* bixbyite In2O3 (Ia-3), interstitial P, charge +5, no free-carrier scattering, 1e20 defects/cm³: r2SCAN + T-matrix and Boltzmann transport (remark: this method missed its lab check on dopants that give free carriers; the defect's scattering is probably a little low; rough, as an atom is too loosely held to be harmonic) κ_lat(200 K) 6.73 W/m·K, κ_lat(400 K) 4.61 W/m·K, κ_lat(600 K) 3.71 W/m·K
* α-gallia (R3̄c, rhombohedral), carbon dopant on an oxygen site, charge state -1, 1 unpaired electron, free-carrier scattering neglected, defect concentration 1×10²⁰ cm⁻³, directionally averaged: HSE06 (partly with r2SCAN force constants) + T-matrix and Boltzmann transport (remark: the same calculation in r2SCAN missed its lab check on dopants that give free carriers; the defect's scattering is probably a little low; leaves out scattering by the defect's spin or reorientation; the change in the bonds probably reaches beyond the atoms calculated) κ_lat(200 K) 22.8 W/m·K, κ_lat(400 K) 10.2 W/m·K, κ_lat(600 K) 6.74 W/m·K
* wurtzite GaN (P63mc), interstitial Si, charge +2, no free-carrier scattering, 1e20 defects/cm³, averaged over directions: r2SCAN + T-matrix and Boltzmann transport (remark: this method missed its lab check on dopants that give free carriers; the defect's scattering is probably a little low; its structure depends on the supercell's size) κ_lat(200 K) 154 W/m·K, κ_lat(400 K) 79.2 W/m·K, κ_lat(600 K) 56.9 W/m·K
* zincblende GeSi (F4̄3m, cubic), cobalt dopant on a germanium site, ordered model, charge q = 0, spin moment 1 μB per defect, n_def = 1×10²⁰ cm⁻³: PBEsol (partly with r2SCAN force constants) + T-matrix and Boltzmann transport (remark: the same calculation in r2SCAN missed its lab check; leaves out scattering by the defect's spin or reorientation; rough, as its electronic state depends on the k-points; the real, disordered material conducts heat much less well) κ_lat(200 K) 41.7 W/m·K, κ_lat(400 K) 26.2 W/m·K, κ_lat(600 K) 20.0 W/m·K